DFT results

single Ir atom adsorbed on the Cu(110) surface at a biaxial tensile strain of 1.5%; r2SCAN+rVV10 (remark: the adatom is metastable, as it's lower once it enters or rearranges the surface); nearest-neighbor Cu distance at the lowest-energy site 2.40 Å; height h at the preferred adsorption site, above the top atom of the clean surface 1.14 Å; Bader partial charge at the energetically preferred site -0.56 e; abs(μ_spin) on the adatom (Hirshfeld, lowest site) 0.28 μ_B